c-boron nitride (110), thickness t = 5.1 Å by HSE06@PBE -> theoretical bandgap 4.06 eV; vs measured: bulk BN (zincblende, F-43m): band gap 6.4 eV (300 K, indirect)
CsSbWO6 in Imma by HSE06 -> theoretical bandgap 4.27 eV